First-principles data

According to r²SCAN, clinoenstatite-type MgGeO3 has a κ_lat along the a axis at 600 K from the phonon Boltzmann equation in r2SCAN of 5.28 W m-1 K-1, a BTE-calculated b-direction phonon thermal conductivity κ_ph at 600 K in r2SCAN of 4.80 W m-1 K-1, a phonon thermal conductivity along the c axis at 600 K from r2SCAN Boltzmann transport calculations of 7.98 W m-1 K-1, a phonon mean-free-path at a normalised accumulated thermal conductivity of 0.5 at 600 K (Peierls–Boltzmann equation, r²SCAN) of 27.8 nm, a κ_L (avg., isotopically pure, 600 K, r2SCAN-BTE) of 6.23 W m-1 K-1 and a four-phonon scattering fraction for heat-carrying modes at 600 K from the Boltzmann transport equation with r2SCAN of 6.9 %.

At the r²SCAN level, Y3GaO6 (Cmc21) shows a κ_lat along the a axis at 600 K from the phonon Boltzmann equation in r2SCAN of 3.01 W m-1 K-1, a BTE-calculated b-direction phonon thermal conductivity κ_ph at 600 K in r2SCAN of 2.40 W m-1 K-1, a phonon thermal conductivity along the c axis at 600 K from r2SCAN Boltzmann transport calculations of 3.71 W m-1 K-1, a phonon mean-free-path at a normalised accumulated thermal conductivity of 0.5 at 600 K (Peierls–Boltzmann equation, r²SCAN) of 20.7 nm, a κ_L (avg., isotopically pure, 600 K, r2SCAN-BTE) of 3.05 W m-1 K-1 and a four-phonon scattering fraction for heat-carrying modes at 600 K from the Boltzmann transport equation with r2SCAN of 9.5 %.